Calculated properties

Mg2Sc2AlGaO8 in Pm by DFT (LDA) -> enthalpy of mixing ΔH_mix from the R3m end members MgScGaO4 and MgScAlO4 -0.352 meV per atom